Computed values

| compound | space group | case | theory | remark | result |
|---|---|---|---|---|---|
| Pt₄Se₇Te | Cm | - | LAK | - | mean density of states in a window of roughly ±0.4 eV centred on EF 0.250 states/eV per atom |
| Pb₂CGe | P3m1 | - | r2SCAN meta-GGA | - | mean density of states in a window of roughly ±0.4 eV centred on EF 0.354 states/eV per atom |
| K₃Re₂OBr₁₀ | I4/mmm | -3% uniaxial strain along [001] | GGA-PBEsol | doubtful: the average over energy may be far from the value at the Fermi level itself, and can even change the other way | mean density of states in a window of roughly ±0.4 eV centred on EF 0.334 states/eV per atom; spin polarization around the Fermi energy -41.30 % |
| HfNbTi₂O₈ | Cmm2 | - | GGA-PBEsol | doubtful: the average over energy may be far from the value at the Fermi level itself, and can even change the other way | mean density of states in a window of roughly ±0.4 eV centred on EF 0.346 states/eV per atom; spin polarization around the Fermi energy 37.95 % |
| Ti₂Pt₃SSe₉ | P3m1 | - | PBE+D3(BJ) | doubtful | mean density of states in a window of roughly ±0.4 eV centred on EF 0.324 states/eV per atom |
| CdBa2Ca2Pd3O8 | P4/mmm | - | revPBE | - | mean density of states in a window of roughly ±0.4 eV centred on EF 0.248 states/eV per atom |
| Cs2ScTa2O8 | P4/mmm | - | r2SCAN meta-GGA | - | mean density of states in a window of roughly ±0.4 eV centred on EF 0.382 states/eV per atom |
| PtNiSi₂ | P2₁ | - | GGA-PBE | - | mean density of states in a window of roughly ±0.4 eV centred on EF 0.293 states/eV per atom |